Computed values

At the DFT-r2SCAN level, a-LaScZrOx (La:Sc:Zr = 78:14:8) (remark: a learned potential made the glass) shows a static dielectric constant of 26.6.
At the DFT-r2SCAN level, amorphous Si79Al13Sr8 oxide (remark: a learned potential made the glass) shows a static dielectric constant of 5.07.
At the r2SCAN+rVV10 level, a-LaNbHfOx (La:Nb:Hf = 65:29:6) (remark: a learned potential made the glass) shows a ρ of 6.102 g/cc, a Young's modulus E of 82.7 GPa, a mean coordination of the cations of 6.72, an average bond length of 2.351 angstrom and a formation energy per atom (E_form) of -3.53 eV atom⁻¹.
According to DFT-r2SCAN, amorphous Si75B25 oxynitride with 62% N (remark: a learned potential made the glass) has a static dielectric constant of 6.02.
At the DFT-r2SCAN level, a-Ge–Te–Se (33 at.% Ge, 20 at.% Te and 47 at.% Se) (remark: a learned potential made the glass) shows a static dielectric constant of 11.8.
According to r2SCAN+rVV10, a-SiKBLiOx (Si:K:B:Li = 51:28:16:5) (remark: a learned potential made the glass) has an average bond length of 2.129 angstrom and a formation energy per atom (E_form) of -2.75 eV atom⁻¹.
At the r2SCAN with HSE06's shift level, amorphous Si60B31Zn9 oxide (remark: a learned potential made the glass) shows a theoretical Tauc optical gap of 6.55 eV and an index of refraction at 633 nm of 1.491.
According to DFT-r2SCAN, a-Hf-La-O-N (cation ratio Hf:La = 61:39, N/(N+O) = 0.08) (remark: a learned potential made the glass) has a static dielectric constant of 21.6.
According to r2SCAN with HSE06's shift, a-Ge–Te–Se (24 at.% Ge, 44 at.% Te and 32 at.% Se) (remark: a learned potential made the glass; this method failed a lab check: Tauc gap, between like materials) has a theoretical Tauc optical gap of 0.821 eV.
According to DFT-r2SCAN, a-ZnGaAlOx (Zn:Ga:Al = 78:12:10) (remark: a learned potential made the glass) has a static dielectric constant of 12.0.
At the DFT-r2SCAN level, amorphous Si71B13Al8Y8 oxynitride with 40% N (remark: a learned potential made the glass) shows a static dielectric constant of 6.61.
At the r2SCAN with HSE06's shift level, a-Hf-Lu-Al-O-N (cation ratio Hf:Lu:Al = 50:38:12, N/(N+O) = 0.5) (remark: a learned potential made the glass) shows a theoretical Tauc optical gap of 3.23 eV and an index of refraction at 633 nm of 2.358.